DFT results

[PET-OMat-S (machine-learned potential)] C49 titanium disilicide in Cmcm, +3% uniaxial strain along [001]: wavenumber of the lowest-lying optical phonon at the Brillouin zone centre (negative if imaginary) = 177.0 cm-1
[MACE-MPA-0 (machine-learned potential)] Ti₂TaC₂ in C2/c: wavenumber of the lowest-lying optical phonon at the Brillouin zone centre (negative if imaginary) = 119.8 cm-1
[PET-OMat-S (machine-learned potential)] In3Al2N3As2 in R3m, at 1.5 GPa: wavenumber of the lowest-lying optical phonon at the Brillouin zone centre (negative if imaginary) = 28.97 cm-1
[PBEsol] BaAuBSe₃ in C2/m, at 6 GPa: wavenumber of the lowest-lying optical phonon at the Brillouin zone centre (negative if imaginary) = 16.99 cm-1
[PBEsol] LiZnBO3 in P-1: wavenumber of the lowest-lying optical phonon at the Brillouin zone centre (negative if imaginary) = 73.30 cm-1, average electronic part of the relative permittivity = 3.118, mean long-wavelength refractive index = 1.766
[PET-OMAD-S (machine-learned potential)] CsBaAs in P4/nmm: wavenumber of the lowest-lying optical phonon at the Brillouin zone centre (negative if imaginary) = 17.25 cm-1
[HISS] PbSiCSn in P3m1: wavenumber of the lowest-lying optical phonon at the Brillouin zone centre (negative if imaginary) = 30.51 cm-1
[HSE06+D3(BJ)] BiInSb₂S₆ in Cm: wavenumber of the lowest-lying optical phonon at the Brillouin zone centre (negative if imaginary) = 53.70 cm-1
[r2SCAN] AlNbO₄ (aluminum niobate) in P2₁/c, on the lattice of ScNbO4: wavenumber of the lowest-lying optical phonon at the Brillouin zone centre (negative if imaginary) = -205.3 cm-1, average electronic part of the relative permittivity = 5.034, mean long-wavelength refractive index = 2.244
[SevenNet-0 (machine-learned potential)] SrInGeH in P3m1: wavenumber of the lowest-lying optical phonon at the Brillouin zone centre (negative if imaginary) = 69.44 cm-1
[PET-OMat-S (machine-learned potential)] HfV₂WO₁₀ in P4: wavenumber of the lowest-lying optical phonon at the Brillouin zone centre (negative if imaginary) = 42.81 cm-1
[MACE-MPA-0 (machine-learned potential)] MgRhPdZn in F4̄3m: wavenumber of the lowest-lying optical phonon at the Brillouin zone centre (negative if imaginary) = 144.8 cm-1
[PET-OMat-S (machine-learned potential)] CsVS2 in C2/c: wavenumber of the lowest-lying optical phonon at the Brillouin zone centre (negative if imaginary) = 37.38 cm-1
[HSE06] MgZn₄Se₄Te in Cm: wavenumber of the lowest-lying optical phonon at the Brillouin zone centre (negative if imaginary) = 54.60 cm-1
[PET-MAD-S 1.6 (machine-learned potential)] epsilon-Ag₃Sn in Pmmn, -1.5% uniaxial strain along [010]: wavenumber of the lowest-lying optical phonon at the Brillouin zone centre (negative if imaginary) = 53.46 cm-1
[PBEsol] Sc₄MgAg in P4/mmm: wavenumber of the lowest-lying optical phonon at the Brillouin zone centre (negative if imaginary) = 88.10 cm-1